DFT results

r2SCAN meta-GGA run on hexagonal diamond Si [P63/mmc], +1% biaxial strain in the (11-20) plane finished: lowest q = 0 optical phonon frequency ν_opt (minus sign if imaginary) = 112.6 cm⁻¹
DFT (PBEsol) run on BeAg₂TiSe₄ [I-42m, No. 121], with the lattice vectors of BeAg₂TiS₄ finished: lowest q = 0 optical phonon frequency ν_opt (minus sign if imaginary) = -52.09 cm⁻¹
MACE-MPA-0+D3(BJ) (machine-learned potential) run on YGaAl2N4 [Pmm2] finished: lowest q = 0 optical phonon frequency ν_opt (minus sign if imaginary) = 102.1 cm⁻¹
HSE12 run on SrMgGa₃ [I-4m2, No. 119], with the lattice vectors of SrMgAl₃ finished: lowest q = 0 optical phonon frequency ν_opt (minus sign if imaginary) = 87.73 cm⁻¹